We ran r2SCAN+rVV10 on Rb$_2$TlTaSe$_4$ (space group I$\bar{4}$2m, no. 121) and found that its calculated E$_g$ is 2.43 eV. We ran r2SCAN+rVV10 on SrPbGeS$_4$ (space group P2$_1$/m, no. 11) and found that its electric field gradient V$_{zz}$ at Sr is -4.06 ×10²¹ V/m², its η of the EFG at Sr is 0.60, its magnitude of the Sr quadrupole coupling constant is 29.9 MHz, its highest pure quadrupole resonance frequency of strontium is 4.84 MHz, its electric field gradient V$_{zz}$ at Pb is -6.47 ×10²¹ V/m² and its η of the EFG at Pb is 0.78. We ran r2SCAN+rVV10 on Li$_3$NpPu$_2$Te$_6$ (space group C2/m, no. 12) and found that its Li–Te nearest-neighbor distance is 3.06 Å, its Pu–Te nearest-neighbor distance is 3.13 Å and its Np–Te nearest-neighbor distance is 3.14 Å. When CuGaI$_2$Br$_2$ (space group P1, no. 1) is calculated with HSE06, the calculated E$_g$ is 3.15 eV.